Computed values

Task: estimate the PW91 result for rock-salt ZrB.
Answer: density of states within about 0.2 eV of the Fermi energy 0.596 states/eV per atom and average v_F 6.343 10⁵ m/s